Calculated properties

InGa4N5 [R3m] by DFT (PBE) => CBM effective mass 0.09 m_e
cotunnite-type calcium fluoride, ε_[010] = -3%, uniaxial by DFT (PBEsol) => CBM effective mass 0.58 m_e
moschelite (HgI) [I4/mmm], +0.75% uniaxial strain along [100] by BLYP+D3(BJ) (remark: doubtful: the gap is so narrow that the bands may be inverted) => CBM effective mass 0.13 m_e
Ba2GeTe3 [P-3m1] by DFT-LDA => CBM effective mass 0.21 m_e
Y2SeTe2 [P-6m2] by DFT (r2SCAN) => CBM effective mass 0.91 m_e
SnSi2O6 [C222], at 4 GPa by rev-vdW-DF2 => CBM effective mass 0.65 m_e
InSc2BN4 [Cm], +0.75% biaxial strain in the (010) plane by RPBE (remark: doubtful: this method may have relaxed the cell to another structure than the given one) => CBM effective mass 0.34 m_e
In2PBr [R3m] by PBE+D3(BJ) => CBM effective mass 0.19 m_e
In2AlP3 [P3m1], +1.6% uniaxial strain along [0001] by DFT (PBE) => CBM effective mass 0.09 m_e
In3P2As [I-4m2], +1.6% biaxial strain in the (100) plane by DFT (r2SCAN) => CBM effective mass 0.04 m_e
BiSb5Te9, sheet, +1% uniaxial strain along a shortest lattice vector by WC => CBM effective mass 0.09 m_e
sodium chromite [C2/m] by PBEsol+U => CBM effective mass 1.01 m_e
thallium iodide, atomically thin sheet, strained +0.5% along both in-plane axes by DFT (PBEsol) => CBM effective mass 0.23 m_e
YGaSc2Al2N6 [C2], at a pressure of 6 GPa by DFT (PBEsol) (remark: doubtful) => CBM effective mass 0.39 m_e
MgZn2Te3 [P-4m2], strained +4.5% in shear between [100] and [001] by DFT (PBEsol) => CBM effective mass 0.11 m_e
Ga5AlN6 [Cm], ε_biax = +2.4% in the (010) plane, all other strains zero by DFT (PBEsol) => CBM effective mass 0.16 m_e
W4S3Se5 [P3m1], (0001) in-plane biaxial strain of +1% by GFN1-xTB (tight binding) => CBM effective mass 0.66 m_e
ScYO3 [R-3c] by DFT (PBE) => CBM effective mass 0.67 m_e
Ta3VO10 [Amm2], strained +4.5% in shear between [001] and [100] by DFT (PBE) (remark: doubtful) => CBM effective mass 1.87 m_e
B2S2Te [I4_1md] by mBJ => CBM effective mass 1.11 m_e
Sn4SiGe3N8 [P1], on the lattice of Zn4SiGe3N8 by DFT (PBE) => CBM effective mass 0.55 m_e
Cs3As5O9 [P31m] by DFT (r2SCAN) => CBM effective mass 0.61 m_e
MgCd2Zn3O6 [C222], (010) in-plane biaxial strain of +1% by DFT (PBE) (remark: doubtful: the differences between the cells may be largely numerical noise or rounding) => CBM effective mass 0.12 m_e
Hf2Sn2S7Se [Cm] by DFT (r2SCAN) => CBM effective mass 0.27 m_e